a single Al atom on pristine α-Al2O3(0001) (unreacted with the surface) was studied in HSE06+D3(BJ)//r2SCAN+rVV10 (remark: the same calculation in r2SCAN+rVV10 missed its lab check), where its binding energy against the free atom (positive if bound) equals 2.71 eV.
Within a collision-limit estimate on CCSD(T)//PBE0-D3(BJ), the gas-phase reaction CuCp2 → CuCp + Cp (remark: not checked against measurements; a large T1 diagnostic) is found to have a log10 of an upper bound on the high-pressure rate constant in s⁻¹ (200 °C) of -4.8, a log10 of an upper bound on the high-pressure rate constant in s⁻¹ (300 °C) of -0.7 and a log10 of an upper bound on the high-pressure rate constant in s⁻¹ (400 °C) of 2.1.
Within HSE06 on r2SCAN geometries, Mg-substituted InAs (F-43m, In-site dopant fraction 6.25%, dopant concentration 1.1×10²¹ cm⁻³) (periodic dopant array, charge state q = 0, cell fixed to the undoped r2SCAN+rVV10 lattice, no SOC) (remark: not checked against measurements) is found to have a shift of the valence band edge on doping (aligned at the host's cores) of 0.064 eV, a spectral weight kept by the valence band edge of 99 %, a share of the valence band edge on Mg of 0.5 %, a shift of the conduction band edge on doping (aligned at the host's cores) of 0.189 eV, a spectral weight kept by the conduction band edge of 97 % and a share of the conduction band edge on Mg of 1.1 %.
Within DFT-r2SCAN, O_i in an Mo(110)/a-Al2O3/Mo(110) stack (1.3 Å from the outermost atomic plane of the electrode at interface 2, 8.9×10¹³ cm⁻²) (remark: one site in one model) is found to have a number of Bader electrons that the electrode gains from the defect of -0.98, a length of the O atom's shortest bond, to Al of 2.01 Å and a Bader charge of the O atom of -1.28 e.
An O atom (bonded to 1 In, 1 Ga and 1 Zn; 3.28 Å from the defect) at an O vacancy holding one H (charge -1; as H on metal; the missing O was bonded to 1 In, 1 Ga and 2 Zn; nearest metals Zn at 1.6 Å, Zn at 1.9 Å, Ga at 2.2 Å, In at 2.6 Å and Ga at 3.0 Å) in a-InGaZnO4 model prepared by cooling at 3 K/ps was studied in HSE06 on r2SCAN geometries (remark: such values missed their lab check; a learned potential made the glass; metals trap two of the electrons, and in HSE06 such forms are almost never as stable as charge +1), where its quadrupole coupling C_Q of ¹⁷O equals 3.59 MHz.
Within ωB97M-V//ωB97X-D3(BJ), the removal of one bromine atom from an isolated C2F3Br molecule to leave C2F3 (parent molecule: bromotrifluoroethylene) (remark: not checked against measurements) is found to have a bond dissociation energy at 0 K of 3.48 eV.
Within DFT-HSE06, Rb3Au7 (Cmmm) (r2SCAN structure, axes a < c < b) is found to have a ballistic conductance per area (across the (001) plane) of 0.305 ×10¹⁵ S/m², a ballistic conductance per area (across the (100) plane) of 0.133 ×10¹⁵ S/m², a ballistic conductance per area (across the (010) plane) of 0.165 ×10¹⁵ S/m², a ballistic conductance per area (across the (110) plane) of 0.148 ×10¹⁵ S/m², a ballistic conductance per area (across the (101) plane) of 0.228 ×10¹⁵ S/m² and a ballistic conductance per area (across the (011) plane) of 0.275 ×10¹⁵ S/m².
The reaction Mo(CO)6 → Mo(CO)5* + CO* at a full inhibitor layer of HCOOH (bound by HCOOH → CHO2* + ½ H2; 7.2 per nm²) on bare Mo(110) (1.54 nm² cell) was studied in rev-vdW-DF2//r2SCAN+rVV10 (remark: not checked against measurements; the inhibitors move aside, over an unknown barrier), where its transition-state energy (relative to the separated reactants) equals 3.02 eV, its activation barrier (from the adsorbed state) equals 3.32 eV, its shift of the transition-state energy by the inhibitor (inhibited less uninhibited surface, each at its best site) equals 7.65 eV and its reaction energy (from the separated reactants to the adsorbed products) equals 1.10 eV.